First-principles data

At the rSCAN level, CSi5 in P3m1 shows an electronic DOS in a window of about ±0.2 eV centered on the Fermi energy of 0.065 states/eV per atom. At the PBEsol level, NiPtFe6 in No. 123 (+0.75% uniaxial deformation along [110]) shows an electronic DOS in a window of about ±0.2 eV centered on the Fermi energy of 0.979 states/eV per atom, a near-E_F spin polarization of -56.46 %, a largest on-site spin moment of 2.700 μ_B, a strain energy of 0.151 meV atom⁻¹ and an axial stress under uniaxial loading (tensile positive) of 0.416 GPa. According to PBEsol, HfNb2TaC3 in No. 160 has an electronic DOS in a window of about ±0.2 eV centered on the Fermi energy of 0.453 states/eV per atom. At the PBEsol level, NbN in No. 225 shows an electronic DOS in a window of about ±0.2 eV centered on the Fermi energy of 0.439 states/eV per atom and an average Fermi velocity of 8.746 10⁵ m/s. At the LDA level, Li2Zn2AlSb in R3m (-1% uniaxial strain along [0001]) shows an electronic DOS in a window of about ±0.2 eV centered on the Fermi energy of 0.259 states/eV per atom, a strain energy of 0.409 meV atom⁻¹ and an axial stress under uniaxial loading (tensile positive) of -0.717 GPa. According to PBEsol, TiHf2N3 in No. 71 (-1.6% (001) biaxial strain) has an electronic DOS in a window of about ±0.2 eV centered on the Fermi energy of 0.367 states/eV per atom. At the r2SCAN level, AuPd2 in No. 71 (strained +2.25% in shear between [100] and [010]) shows an electronic DOS in a window of about ±0.2 eV centered on the Fermi energy of 1.214 states/eV per atom, a strain energy of 1.781 meV atom⁻¹ and a tangential stress of 1.582 GPa. According to PBE, ordered PdGe0.5Si0.5 in No. 4 (-1.5% (100) biaxial strain) has an electronic DOS in a window of about ±0.2 eV centered on the Fermi energy of 0.312 states/eV per atom.